{"formula": "orthorhombic CN3NaSi", "sg": "Pbca", "xc": "r²SCAN", "formation enthalpy [eV atom⁻¹]": -0.72}
{"formula": "Heusler Rh2CuSn", "sg": "Fm-3m", "case": "(110) surface", "xc": "r²SCAN", "remark": "on (110), nearest to Rh", "r2SCAN dissociative adsorption energy of CH4 (adjacent fragments) [eV]": 0.08}